Within PBE+D3(BJ), W3MoSe8 (space group Imm2) (+1% (001) biaxial strain, out-of-plane dimension fixed) is found to have a hole conductivity effective mass (directional harmonic mean) of 0.892 m0, a strain energy Es of 1.566 meV/atom and a mean biaxial stress (tension positive) of 1.345 GPa.
Within rSCAN, barium zirconium sulfide (BaZrS3) (space group P6_3/mmc) (remark: doubtful: the gap is so narrow that the bands may be inverted) is found to have a hole conductivity effective mass (directional harmonic mean) of 0.890 m0.
Within PBE, GeZrO4 (space group P-4m2) (remark: doubtful) is found to have a hole conductivity effective mass (directional harmonic mean) of 1.616 m0.
Within PBEsol, Li8HfO6 (space group R-3) is found to have a hole conductivity effective mass (directional harmonic mean) of 1.232 m0.
Within PBEsol, an ultrathin sheet of diphosphorus triselenide (P2Se3) (in-plane uniaxial ε = -1%, ⊥ shortest lattice translation) is found to have a hole conductivity effective mass (directional harmonic mean) of 0.691 m0, a strain energy Es of 0.541 meV/atom and a uniaxial stress (tension positive) of -0.361 N/m.
ScGaN2 (space group R-3m) (+3% strain along [11-20], no Poisson relaxation) was studied in PBEsol, where its hole conductivity effective mass (directional harmonic mean) equals 0.587 m0, its strain energy Es equals 11.23 meV/atom and its uniaxial stress (+ tensile, − compressive) equals 11.51 GPa.
Within SCAN, Na2BiSbO6 (space group R3) (remark: doubtful) is found to have a hole conductivity effective mass (directional harmonic mean) of 5.981 m0.
Within PBEsol, beta-Zn2V2O7 (space group C2/m) (+2% biaxial strain in the (010) plane) (remark: doubtful) is found to have a hole conductivity effective mass (directional harmonic mean) of 2.504 m0.
Sn2ZrTiO6 (space group P4/mmm) was studied in LDA+U, where its hole conductivity effective mass (directional harmonic mean) equals 0.348 m0.
A sheet of HAlO2 (+2.4% uniaxial strain in its plane, at right angles to a shortest lattice vector) was studied in PBEsol, where its hole conductivity effective mass (directional harmonic mean) equals 0.742 m0, its strain energy Es equals 3.413 meV/atom and its uniaxial stress (tension positive) equals 3.496 N/m.
BaSc2HfO6 (space group P4/mmm) was studied in r²SCAN (remark: doubtful), where its hole conductivity effective mass (directional harmonic mean) equals 1.053 m0.
KLiO8I2 (space group R-3m) was studied in PBEsol (remark: doubtful), where its hole conductivity effective mass (directional harmonic mean) equals 3.314 m0.
Within PBE, Mg2PBr (space group R3m) (remark: doubtful) is found to have a hole conductivity effective mass (directional harmonic mean) of 0.389 m0.
Within RPBE+D3, an ultrathin sheet of BiSbSeTe2 (in-plane uniaxial ε = +3.2%, ⊥ shortest lattice translation) is found to have a hole conductivity effective mass (directional harmonic mean) of 0.505 m0, a strain energy Es of 5.910 meV/atom and a uniaxial stress (tension positive) of 1.940 N/m.
Sr2ScNbO6 (space group Amm2) was studied in PBE (remark: doubtful), where its hole conductivity effective mass (directional harmonic mean) equals 1.492 m0.
SrCaGaTaO6 (space group I-4) (biaxially strained by +3.6% in the (001) plane) was studied in r²SCAN (remark: doubtful), where its hole conductivity effective mass (directional harmonic mean) equals 1.811 m0.
An ultrathin sheet of Hf2Se3S (+1.6% uniaxial strain along the shortest lattice vector, other dimensions fixed) was studied in PBEsol, where its hole conductivity effective mass (directional harmonic mean) equals 0.189 m0, its strain energy Es equals 1.898 meV/atom and its uniaxial stress (tension positive) equals 1.170 N/m.
SnSiO4 (space group P21) was studied in r²SCAN (remark: doubtful), where its hole conductivity effective mass (directional harmonic mean) equals 6.380 m0.
Within LDA, MgZn2O3 (space group C2/m) (+0.8% uniaxial deformation along [100]) is found to have a hole conductivity effective mass (directional harmonic mean) of 1.197 m0, a strain energy Es of 0.443 meV/atom and a uniaxial stress (+ tensile, − compressive) of 1.868 GPa.
Within PBEsol, LiCuIn2Te4 (space group I-4) (+3% (001) biaxial strain, out-of-plane dimension fixed) is found to have a hole conductivity effective mass (directional harmonic mean) of 0.179 m0, a strain energy Es of 12.69 meV/atom and a mean biaxial stress (tension positive) of 2.056 GPa.
Within rVV10, CdSn5O6 (space group Cm) is found to have a hole conductivity effective mass (directional harmonic mean) of 1.102 m0.
Within PBE, NaLiTaNbO6 (space group R3) (biaxially strained by +1.2% in the (0001) plane) is found to have a hole conductivity effective mass (directional harmonic mean) of 3.402 m0, a strain energy Es of 1.777 meV/atom and a mean biaxial stress (tension positive) of 2.293 GPa.
Within PBE, Ga2AlP2As (space group P3m1) is found to have a hole conductivity effective mass (directional harmonic mean) of 0.209 m0, a modulus of rigidity (Hill average) of 46.45 GPa, an E_VRH of 115.0 GPa, a single-crystal elastic constant C11 of 142.8 GPa and a single-crystal elastic constant C12 of 42.25 GPa.
Sc4Ga3AlN8 (space group Pm) was studied in PBE (remark: doubtful), where its hole conductivity effective mass (directional harmonic mean) equals 1.742 m0.
Sc2InAlN4 (space group Cm) (at 5 GPa) was studied in RPBE, where its hole conductivity effective mass (directional harmonic mean) equals 0.518 m0.
Within PBE, 4H-silicon carbide (+1.5% (0001) biaxial strain, out-of-plane dimension fixed) is found to have a hole conductivity effective mass (directional harmonic mean) of 0.604 m0, a strain energy Es of 8.310 meV/atom and a mean biaxial stress (tension positive) of 8.271 GPa. Experimentally, unstrained SiC (4H, P63mc) has a hole mass of 1 m_e (density-of-states).
Within r²SCAN, cubic ScPb2TaO6 (space group Fm-3m) is found to have a hole conductivity effective mass (directional harmonic mean) of 0.497 m0.
Within PBE+D3(BJ), Al6P2As3Sb (space group Cm) is found to have a hole conductivity effective mass (directional harmonic mean) of 0.292 m0.
Within PBEsol, Cd5S2Se2Te (space group I-4m2) (-3% uniaxial deformation along [001]) is found to have a hole conductivity effective mass (directional harmonic mean) of 0.181 m0, a strain energy Es of 1.774 meV/atom and a uniaxial stress (+ tensile, − compressive) of -0.649 GPa.
Sr2HfSnO6 (space group P4/m) was studied in PBE, where its hole conductivity effective mass (directional harmonic mean) equals 1.157 m0.
Si5Ge3 (space group P-43m) (biaxially strained by -1.2% in the (111) plane) was studied in revPBE, where its hole conductivity effective mass (directional harmonic mean) equals 0.177 m0.
B2NP (space group Amm2) (at 1 GPa) was studied in optB88-vdW (remark: doubtful), where its hole conductivity effective mass (directional harmonic mean) equals 0.502 m0.